compound	space group	system	functional	remark	result
scheelite-type barium tungstate	I4_1/a, tetragonal	+6.75% [001]/[110] shear strain	GLLB-SC	-	calculated bandgap 7.42 eV
PtAg2Sn4	C2/m	-	vdW-DF-cx	doubtful: it includes the strain energy of another functional's geometry	ΔHf -0.21 eV atom⁻¹
L12 PuAl3	-	-	r²SCAN	not the ground state; doubtful	net magnetic moment μ 1.36 Bohr magnetons per atom
Ti6Co5Ni	Immm, orthorhombic	-	GGA-PBEsol	-	near-Fermi-level density of states (DOS, window half-width ≈ 0.4 eV) 1.174 states/eV per atom; spin polarization P close to the Fermi level 7.82 %; largest on-site spin moment 0.682 μB
CoNiCl6	P-31m, trigonal	[0001] axis strained uniaxially by +3%	LDA	doubtful: the average over energy may be far from the value at the Fermi level itself, and can even change the other way	near-Fermi-level density of states (DOS, window half-width ≈ 0.2 eV) 0.534 states/eV per atom
ScPd2Co	P4/mmm, tetragonal	-	MACE-MPA-0 (machine-learned potential)	-	G_VRH 61.73 GPa; polycrystalline Young's modulus (Hill) 161.1 GPa; second-order elastic constant C11 191.9 GPa; second-order elastic constant C12 108.3 GPa; second-order elastic constant C13 109.5 GPa; second-order elastic constant C33 198.3 GPa
Ti2FeN	P6_3/mmc, hexagonal	-	r²SCAN	doubtful	V/N 12.1 Å³ per atom
Na2TaNbO6	R3, rhombohedral	-	MACE-MPA-0 (machine-learned potential)	-	G_VRH 57.67 GPa; polycrystalline Young's modulus (Hill) 147.4 GPa; second-order elastic constant C11 208.4 GPa; second-order elastic constant C12 68.77 GPa; second-order elastic constant C13 64.16 GPa; second-order elastic constant C33 186.7 GPa
MnCoAl	I4mm, tetragonal	at the lattice parameters of MnCoGa	GGA-PBEsol	-	near-Fermi-level density of states (DOS, window half-width ≈ 0.2 eV) 0.962 states/eV per atom; average electron speed at the Fermi level 2.121 10⁵ m/s; spin polarization P close to the Fermi level -43.54 %; largest on-site spin moment 2.579 μB; spin-orbit-induced magnetic anisotropy energy (positive for an easy axis) 0.111 meV atom⁻¹; magneto-crystalline anisotropy energy (MAE) per volume (positive values favour an easy axis) 1.471 MJ/m³
lead(II) oxide (PbO)	Pmn2_1, orthorhombic	-	r2SCAN+rVV10	-	G_VRH 9.82 GPa; polycrystalline Young's modulus (Hill) 26.36 GPa; Poisson's ratio (Voigt–Reuss–Hill average) 0.343
Ti6CrCo5	Cmmm, orthorhombic	-	GGA-PBEsol	-	ΔHf -0.38 eV atom⁻¹
YAu3O6	P-1, triclinic	at the lattice parameters of ScAu3O6	HSE	-	calculated minimum direct band gap 2.835 eV
CaRhF6	R-3	-	r²SCAN	-	net magnetic moment μ 0.12 Bohr magnetons per atom
Zr4S5Se2Te	P3m1, trigonal	-	rev-vdW-DF2	-	ΔHf -1.35 eV atom⁻¹
FeNi2Te4	C2/m, monoclinic	biaxially strained by -1% in the (100) plane	GGA-PBEsol	-	longest Ni–X distance (X = first-shell neighbor) 2.757 Å; (100) out-of-plane strain 1.076 %
HfZr4In	Cmmm, orthorhombic	-	PET-MAD-S 1.6 (machine-learned potential)	-	wavenumber of the lowest-lying optical phonon at the Brillouin zone centre (negative if imaginary) 99.34 cm^-1